First-principles data

PBEsol predicts that AlInPSb (space group P-4m2, #115) has a bulk elastic modulus of 60 GPa.

PET-OMAD-S+D3(BJ) (machine-learned potential) predicts that ScBi2SbSe6 (space group R3m) has a bulk elastic modulus of 46 GPa.

PET-OMAD-S (machine-learned potential) gives Ag2AuPtLu4 (space group R-3m, #166) a bulk elastic modulus of 97 GPa.

PBEsol gives In3GaP4 (space group Pmm2) (on the lattice of In3GaAs4) a bulk elastic modulus of 39 GPa.

PET-OMat-S (machine-learned potential) gives Al3Sc3In2N8 (space group Pm, #6) a bulk elastic modulus of 144 GPa.

PET-OMat-S (machine-learned potential) gives NiPtW2 (space group Pmmm, #47) a bulk elastic modulus of 257 GPa.

PBEsol+U gives KLaZr2O6 (space group P4/mmm) a bulk elastic modulus of 167 GPa.

PET-MAD-S 1.6 (machine-learned potential) gives LiNaCl2 (space group P4/mmm, #123) a bulk elastic modulus of 31 GPa.

r²SCAN predicts that Y2InN3 (space group P-3m1) (at 10 GPa) has a bulk elastic modulus of 215 GPa.

PET-OMat-S (machine-learned potential) predicts that Al2Hf4CN (space group P-3m1, #164) has a bulk elastic modulus of 142 GPa.

PET-MAD-S 1.6 (machine-learned potential) gives Mg4PTe2Br (space group Pmm2, #25) a bulk elastic modulus of 30 GPa.

SevenNet-0 (machine-learned potential) gives Ni6GeSi2 (space group P-62m, #189) a bulk elastic modulus of 183 GPa.

PBE+D3(BJ) gives As2SeTe2 (space group R3m) a bulk elastic modulus of 52 GPa.

MACE-MPA-0 (machine-learned potential) predicts that PbGe3 (space group Cm, #8) has a bulk elastic modulus of 49 GPa.

PBE gives lanthanum monoarsenide (space group P6_3/mmc, #194) (starting from the NiAs-type structure) a bulk elastic modulus of 61 GPa. Experiment gives LaAs (Fm-3m) a bulk modulus of 92 GPa.

r²SCAN predicts that beta1-ThK2F6 has a bulk elastic modulus of 50 GPa.

MACE-MPA-0 (machine-learned potential) gives Sn2Ge3Te5 (space group C2/m) a bulk elastic modulus of 43 GPa.

PBEsol gives gold (space group Fm-3m, #225) a bulk elastic modulus of 175 GPa. As measured, it has a bulk modulus of 171 GPa (isothermal).

PBE gives ScInN2 (space group P3m1, #156) a bulk elastic modulus of 130 GPa.

PET-MAD-S 1.6 (machine-learned potential) gives ZrSi2C3 (space group P6_3mc, #186) a bulk elastic modulus of 173 GPa.

PET-OMAD-S (machine-learned potential) gives AlIn2SbAs2 (space group Cm, #8) a bulk elastic modulus of 53 GPa.

PET-OMat-S (machine-learned potential) predicts that Cd2SSe (space group P3m1, #156) has a bulk elastic modulus of 49 GPa.

PET-OMat-S (machine-learned potential) predicts that MoTiN2 (space group P3m1, #156) has a bulk elastic modulus of 296 GPa.

PET-OMAD-S (machine-learned potential) predicts that L12 CuAu3 has a bulk elastic modulus of 156 GPa.